Rh, interstitial C diffusion, path: the lowest for long-range travel by GGA-PBEsol -> diffusion energy barrier 1.83 eV
a shorted capacitor of polar (Pca21) Hf0.5Zr0.5O2 (111) between Ru(0001) electrodes, 6 cation planes thick, ordered alloy, hcp Ru strained to fit the film, abrupt single-domain model, polarization counted from cubic fluorite, with 1/2 H added for each outermost cation at its top interface, polarized toward the top interface by r2SCAN+rVV10 (remark: not checked against measurements) -> P_z(film center)/P_z(bulk) 107 %
thermal ALD of RuAl on Al-terminated RuAl(100) from Ru(Me-amd)2(CO)2, then Al(CH3)3, doses: 10 Pa for 2 s then 100 Pa for 10 s, with 5 s purges, Me-amd: N,N'-dimethylacetamidinate by a mean-field microkinetic model on optB88-vdW//rev-vdW-DF2 (worse than guessing on published processes) (remark: this model missed its lab check; depends on steps whose barriers are unknown; growth from the precursor alone may be false; the precursor already loosens a ligand as it lands; the model has no sink for the precursor's carbon, so any that stays limits growth; unlimited, CVD-like growth from an endless supply of gas, off the film's composition, with solid AlN favoured; the co-reactant alone keeps depositing its own metal) -> net Al growth per cycle at 400 °C 2.9 atoms/nm², net Ru growth per cycle at 400 °C 0.37 atoms/nm²
diamond cubic Si [Fd-3m], interstitial C, charge -1, Cs symmetry by r²SCAN -> average C–Si bond length (3 bonds of the defect C, 64-site supercell, single k-point) 1.785 angstrom, total spin moment m_spin 1 μ_B
bond-breaking attack by two HF on the Si–C bond of the low-k SiOCH model cluster Si(OH)₃–CH₃ in water, 1 M pre-complexed etchant, +3 explicit H2O, associative route by PBE0-D3(BJ)/SMD//B3LYP-D4 (remark: this method missed its lab check) -> ΔG of the reactant complex vs. separated reactants (25 °C) 16.9 kJ/mol, ΔG of TS1 for Si-F bond formation at 25 °C with respect to the separate reactants 69.5 kJ/mol, relative Gibbs energy of the intermediate adduct (25 °C, separated reactants taken as zero) 62.9 kJ/mol, Gibbs free energy of TS2 (Si–C bond cleavage with 2 H transfers) relative to the separated reactants at 25 °C 164.4 kJ/mol, relative Gibbs energy of the post-reaction complex (25 °C, separated reactants as zero) -81.8 kJ/mol
cubic PtAl₂ [Fm3̄m, no. 225], v_{Al} center by r²SCAN (remark: this method missed its lab check on diffusion in compounds) -> diffusion energy barrier 1.04 eV, activation energy for diffusion (formation + migration), stoichiometric crystal at 300 °C 3.11 eV
gas-phase dissociation TaCl5(PMe3) → TaCl5 + PMe3 by B2GP-PLYP-D3(BJ)//ωB97X-D3(BJ) (remark: not checked against measurements) -> bond cleavage energy at 0 K 1.60 eV
CoSi₂(111) without adsorbates, its outer trilayer consisting of one Co plane between two Si planes, Cl atom (in BCl2; bonded to B) of reacted BCl3 (split into BCl2 (on Co and Si) and Cl (on Co and Si)), coverage = 0.91/nm2 by RPBE ΔSCF on r2SCAN+rVV10 geometries (remark: not checked against measurements; other products may be lower) -> Cl 2p3/2 XPS chemical shift referenced to Cl bonded to B in the free BCl₃ molecule after addition of the adsorbate-free surface's work function -2.70 eV
gas-phase reaction Si(OH)(OtBu)3 + H2O → Si(OH)2(OtBu)2 + tBuOH by r2SCAN-D4//PBE0-D3(BJ) (remark: not checked against measurements) -> ΔH(298 K) of reaction 4.2 kJ/mol
two-atom system of uncharged Ba and Hf in free space, head-on impact, CM-frame energies, lowest electronic state obtained by scalar-relativistic PBE0 (remark: not checked against measurements; lacks spin-orbit coupling, which matters here) -> minimum approach distance at an energy of 1 eV 2.258 angstrom, minimum approach distance at an energy of 3 eV 2.094 angstrom, minimum approach distance at an energy of 10 eV 1.847 angstrom, minimum approach distance at an energy of 30 eV 1.578 angstrom, minimum approach distance at an energy of 100 eV 1.274 angstrom, minimum approach distance at an energy of 300 eV 1.006 angstrom
an isolated pair of neutral Co and Rb atoms, lowest electronic state found, the interaction energy over the bare nuclei's repulsion by scalar-relativistic r2SCAN (remark: not checked against measurements; r2SCAN's free Co atom has a configuration that isn't the lowest in CCSD(T)) -> screening function χ at an internuclear separation of 0.9 Å 0.0109, screening function χ at an internuclear separation of 1 Å 0.00726, screening function χ at an internuclear separation of 1.1 Å 0.00493, screening function χ at an internuclear separation of 1.2 Å 0.00336, screening function χ at an internuclear separation of 1.3 Å 0.00228, screening function χ at an internuclear separation of 1.4 Å 0.00153
solid Ta(iPr-famd)(NMe2)3(N3), crystalline molecular solid of P212121 symmetry, 4 formula units per primitive unit cell by r2SCAN-D4//rev-vdW-DF2 (remark: the same calculation in rev-vdW-DF2 missed its lab check on differences between like compounds) -> static-lattice sublimation energy 113.8 kJ/mol, ΔH_subl at 298 K (est., static energy less 2RT) 108.8 kJ/mol, static sublimation energy (D4 dispersion term only) 71.5 kJ/mol
isolated tungsten atom on a free-standing hexagonal BN monolayer with a single nitrogen vacancy by RPBE on r2SCAN+rVV10 geometries (remark: not checked against measurements; assumes that the spin changes freely; leaving the opening costs more) -> penetration barrier from above, relative to the landing site 2.74 eV, through-layer migration barrier for an atom landing on the lower face, relative to its landing site 2.74 eV
clean (111) surface of copper, N atom (bonded to 3 Si, and to Cu of the surface) of intact adsorbed trisilylamine, coverage = 1.14/nm2 by r2SCAN+rVV10 -> N-Si bond length (min) 1.76 angstrom, longest N-Si bond distance 1.77 angstrom, d(N–Cu_surf) 2.34 angstrom, Δz above the uppermost heavy atom of the adsorbate-free surface 2.3 angstrom
an isolated pair of neutral Pd and Hf atoms, lowest electronic state found, spin-unrestricted by scalar-relativistic CCSD(T) (remark: unlike r2SCAN's) -> difference between the numbers of majority- and minority-spin electrons at 1.4 Å 0.00, difference between the numbers of majority- and minority-spin electrons at 1.5 Å 0.00, difference between the numbers of majority- and minority-spin electrons at 1.6 Å 0.00, difference between the numbers of majority- and minority-spin electrons at 1.8 Å 0.00, difference between the numbers of majority- and minority-spin electrons at 2 Å 0.00, difference between the numbers of majority- and minority-spin electrons at 2.2 Å 0.00
a-In–Ga–Zn–O with cation ratio In:Ga:Zn = 10:1:1, O atom (bonded to 3 In; 2.78 Å from the defect) at interstitial H (charge -1; as H on metal; nearest metals In at 1.8 Å, In at 1.8 Å, In at 3.2 Å, In at 3.3 Å and In at 3.5 Å) by HSE06 on r2SCAN geometries (remark: such values missed their lab check; a learned potential made the glass; usually not the lowest form at this charge; includes a lasting rearrangement of the glass) -> ¹⁷O QCC (C_Q) 3.72 MHz
*AlCl₂ → *AlCl + *Cl over W(110) by harmonic transition-state theory on rev-vdW-DF2 (remark: this method missed its lab check on barriers; a pose with a barely broken bond is lower) -> decadic logarithm of the forward rate coefficient in s⁻¹ at 200 °C 12.8, decadic logarithm of the forward rate coefficient in s⁻¹ at 300 °C 12.9, decadic logarithm of the forward rate coefficient in s⁻¹ at 400 °C 12.9
HfCl4 adsorbed on hydroxylated wurtzite ZnO(10-10), with 3.0 terminal OH, 3.0 bridging OH and 3.0 H2O per nm², coverage 0.75 per nm², intact by r2SCAN+rVV10 (remark: not checked against measurements; a bond of the surface opens) -> adsorbate binding energy E_b (more negative = stronger binding) -2.37 eV
a-SiO₂ (4.1 OH/nm²), MoO2Cl2 adsorbed on a full inhibitor layer of 1,2,4-triazole (bound by triazole + OH* → C2H2N3* + H2O; 3.4 per nm²), less one molecule per cell,, simulation cell cross-section 1.45 nm² by transition-state theory on optB88-vdW//r2SCAN+rVV10 (remark: not checked against measurements; one patch of a glass that a learned potential made; the slab has a lower form; with estimated vibrations) -> E_a(molecular desorption, 400 °C) in the Arrhenius rate law 1.07 eV, log10 of the first-order rate constant for molecular desorption in s⁻¹ at 250 °C 7.2, log10 of the first-order rate constant for molecular desorption in s⁻¹ at 400 °C 9.5, log10 of the first-order rate constant for molecular desorption in s⁻¹ at 550 °C 10.9
vertical heterojunction of single-layer MoSe₂ over single-layer WSe₂ in parallel AbA BcB stacking, sites lettered from the bottom, anions in capitals, strained to a common lattice, in an applied vertical field D/ε0, positive upward, atoms held fixed, steps are vacuum above minus below, without the applied field's own drop by r2SCAN+rVV10 (remark: not checked against measurements) -> dipole potential step at E_ext = -2 V/nm -2303.7 mV, dipole potential step at E_ext = -1 V/nm -1193.1 mV, dipole potential step at E_ext = -0.4 V/nm -526.8 mV, dipole potential step at E_ext = 0 V/nm -83.0 mV, dipole potential step at E_ext = 0.4 V/nm 360.9 mV, dipole potential step at E_ext = 1 V/nm 1026.7 mV
gas-phase formation of SiHCl₂NHNH₂ and HCl from SiHCl₃ and N₂H₄ by protonolysis by PW6B95-D3(BJ)//ωB97X-D3(BJ) (remark: the same calculation in ωB97M-V missed its lab check on activation energies) -> ΔH‡(298 K) relative to separated reactants on the singlet surface 39.7 kJ/mol
one H substituting for O in amorphous In-Ga-Zn oxide (In:Ga:Zn = 2:3:1), q = 0, d(H–Ga) = 1.57 Å, d_min(H···O) = 2.49 Å by r²SCAN (remark: a learned potential made the glass) -> Q_B(H) -0.43 e
an isolated pair of neutral Al and Ba atoms, lowest electronic state found, head-on collision, by centre-of-mass energy by scalar-relativistic MP2 (remark: not checked against measurements) -> minimum approach distance at an energy of 1000 eV 0.554 angstrom, minimum approach distance at an energy of 3000 eV 0.3717 angstrom
reactant-side complex along the gas-phase abstraction path from HfF₄ + SiH₃ to HfF₃ + SiH₃F, multiplicity = 2 by r2SCAN-D4//ωB97X-D3(BJ) (remark: not checked against measurements; strong spin-orbit coupling is left out) -> relative enthalpy at 298 K (vs. separated reactants) -18.2 kJ/mol